With PET-OMat-S (machine-learned potential), we obtain for a neutral V_{Nb} center (site 5 of 5) in Nb₁₂Pd₃In (Pmmm) (32-atom host supercell, chemical potentials taken from the elemental phases) a defect formation enthalpy ΔHf of 2.3 eV.
Calculations on a neutral Si_{Zr} center in ZrRu₂Si₂ (I4/mmm) (25-atom host supercell, chemical potentials taken from the elemental phases) with DFT-r2SCAN yield a defect formation enthalpy ΔHf of 4.0 eV.
With DFT-PBEsol, we obtain for a neutral Co vacancy (next to 8 Co, 2 Nb, 1 Ta and 1 W) in TaNbW2Co12 (P3m1) (48-atom cell, from the pure elements) a defect formation enthalpy ΔHf of 2.1 eV.
Calculations on a neutral Pd vacancy (site 4 of 4) in HfZrTiPd4As4 (P1) (33-atom cell, from the pure elements) with DFT-PBEsol yield a defect formation enthalpy ΔHf of 1.2 eV.
With DFT-PBEsol, we obtain for a neutral V_{P} center (site 4 of 5) in B₆P₅As (Cm) (24-atom host supercell, chemical potentials taken from the elemental phases) (remark: doubtful: the cell, or its vacuum, may be too small for this result) a defect formation enthalpy ΔHf of 4.8 eV.
With DFT-HSE06, we obtain for a neutral La_{Rh} center (site 2 of 2) in LaRh₂P₂ (P3₂21) (30-atom host supercell, chemical potentials taken from the elemental phases) (remark: doubtful: it includes the strain energy of another functional's geometry) a defect formation enthalpy ΔHf of 3.0 eV.
Calculations on a neutral Ga_{In} center in InGaSe₃ (C2/m) (30-atom host supercell, chemical potentials taken from the elemental phases) with r2SCAN+D3(BJ) yield a defect formation enthalpy ΔHf of 0.3 eV.
Calculations on a neutral V_{Al} center in Ti₂Al (I4/mmm) (Ti-rich environment, 27 atoms per supercell) with DFT-PBEsol yield a defect formation enthalpy ΔHf of 1.2 eV.
Calculations on a neutral V_{O} center (site 3 of 4) in Rb₄CuSi₂O₇ (P1̄) (28-atom host supercell, chemical potentials taken from the elemental phases) with DFT-HSE06 yield a defect formation enthalpy ΔHf of 5.5 eV.
Calculations on a neutral La_{Al} center (site 1 of 3) in La₂AgCu₃Al₄ (P4̄m2) (30-atom host supercell, chemical potentials taken from the elemental phases) with DFT-r2SCAN yield a defect formation enthalpy ΔHf of 1.7 eV.
With PET-OMat-S (machine-learned potential), we obtain for a neutral V_{Zr} center (13-fold site) in MgZr₃Pt₂PdIn₂ (Cm) (27-atom host supercell, chemical potentials taken from the elemental phases) a defect formation enthalpy ΔHf of 2.2 eV.
With DFT-r2SCAN, we obtain for a neutral Pt_{Nb} center in Nb₂PtNi (P4/mmm) (32-atom host supercell, chemical potentials taken from the elemental phases) a defect formation enthalpy ΔHf of -0.1 eV.
Calculations on a neutral V_{Rh} center (10-fold site) in Rh₅In₇ (I4mm) (Rh-rich environment, 36 atoms per supercell) with r2SCAN+SOC (remark: doubtful: it includes the strain energy of another functional's geometry) yield a defect formation enthalpy ΔHf of 1.0 eV.
With DFT-HSE06, we obtain for a neutral V_{Nb} center in PtNb₂S₄Se₂ (C2/m) (27-atom host supercell, chemical potentials taken from the elemental phases) (remark: doubtful: it includes the strain energy of another functional's geometry) a defect formation enthalpy ΔHf of 6.9 eV.
With SevenNet-0 (machine-learned potential), we obtain for a neutral Ge vacancy in Co2AlGe (P4/mmm) (32-atom cell, from the pure elements) (remark: doubtful: it relaxed to a cell whose proportions differ from the given one's by over 8%) a defect formation enthalpy ΔHf of 1.0 eV.
With DFT-PBEsol, we obtain for a neutral Sn-on-Fe antisite (next to 8 Fe and 3 Sn) in Fe5Sn (P-3m1) (36-atom cell, Sn-rich) a defect formation enthalpy ΔHf of 1.7 eV.
With mBEEF, we obtain for a neutral Mg_{Zn} center in Mg₆ZnGa (C2/m) (32-atom host supercell, chemical potentials taken from the elemental phases) (remark: doubtful: it includes the strain energy of another functional's geometry) a defect formation enthalpy ΔHf of 0.1 eV.
Calculations on a neutral V_{Co} center (next to 10 Co and 2 Mn) in MnCo₇ (Fm3̄m) (Co-rich environment, 32 atoms per supercell) with DFT-PBEsol yield a defect formation enthalpy ΔHf of 2.0 eV.
With r2SCAN+D3(BJ), we obtain for a neutral V_{Sb} center (site 4 of 4) in In₆AlSb₇ (I4̄m2) (28-atom host supercell, chemical potentials taken from the elemental phases) (remark: doubtful: it includes the strain energy of another functional's geometry) a defect formation enthalpy ΔHf of 2.4 eV.
With DFT-r2SCAN, we obtain for a neutral V_{Cd} center (next to 1 S and 3 Te) in CdZn₃STe₃ (Pm) (32-atom host supercell, chemical potentials taken from the elemental phases) a defect formation enthalpy ΔHf of 2.6 eV.
With DFT (LDA), we obtain for a neutral Cu-on-Au antisite in AuCu4Si (C2/m) (24-atom cell, from the pure elements) (remark: doubtful: it includes the strain energy of another functional's geometry) a defect formation enthalpy ΔHf of 0.6 eV.
With MACE-MPA-0 (machine-learned potential), we obtain for a neutral V_{Li} center in NaLiTa₂S₄ (P3̄m1) (72-atom host supercell, chemical potentials taken from the elemental phases) a defect formation enthalpy ΔHf of 1.5 eV.
With DFT-HSE06, we obtain for a neutral Ge_{Te} center (site 8 of 8) in Ge₂Bi₃SbTe₈ (P1) (28-atom host supercell, chemical potentials taken from the elemental phases) (remark: doubtful: it includes the strain energy of another functional's geometry) a defect formation enthalpy ΔHf of 2.2 eV.
With DFT-HSE06, we obtain for a neutral V_{Ba} center in Ba₂AuIn₃Al₄ (P4̄m2) (30-atom host supercell, chemical potentials taken from the elemental phases) (remark: doubtful: it includes the strain energy of another functional's geometry) a defect formation enthalpy ΔHf of 3.4 eV.